Simulation summary

NbRh in P4/mmm, (101) surface, 11.4 Å film | PBEsol (remark: doubtful: the cells may differ in a second way, such as a distortion that only some of them made, so their differences needn't come from the stated change) | density of states N(E) averaged over approximately EF ± 0.2 eV 0.705 states/eV per atom
Co4NiCu in P3m1, (11-20) surface, 3.7 Å film | SOGGA | density of states N(E) averaged over approximately EF ± 0.2 eV 1.290 states/eV per atom | spin polarization around the Fermi energy -73.91 % | maximum atom-resolved spin moment 1.920 μ_B
GaMnB(110) slab in Cmmm, No. 65, 11.1-Å-thick slab | PBEsol | density of states N(E) averaged over approximately EF ± 0.2 eV 0.375 states/eV per atom | spin polarization around the Fermi energy 21.13 % | maximum atom-resolved spin moment 2.311 μ_B
indium monoselenide, (001)-oriented film, around 9 angstroms thick, outermost indium swapped out for gallium | HSE06 | density of states N(E) averaged over approximately EF ± 0.2 eV 0.329 states/eV per atom